Computed values

r2SCAN molecular dynamics predicts that the recoil ejection of Cu from the surface of initially clean Cu(111) with 6.1 F atoms added per nm² (surface-normal outward recoil, Er = 5.739 eV, Cu with 9 Cu-Cu / 1 Cu-F bonds to the surface, 1.44 Å below the topmost atom, lateral cell 0.66 nm², 0 K, one trajectory) (remark: may be off, as the trajectory didn't conserve energy well) has a magnetic moment from the spin density inside the Cu's atomic spheres at a simulation time of 123.64 fs of 0.18 Bohr magnetons, a magnetic moment from the spin density inside the Cu's atomic spheres at a simulation time of 149.79 fs of 0.16 Bohr magnetons and a magnetic moment from the spin density inside the Cu's atomic spheres at a simulation time of 185.75 fs of 0.22 Bohr magnetons.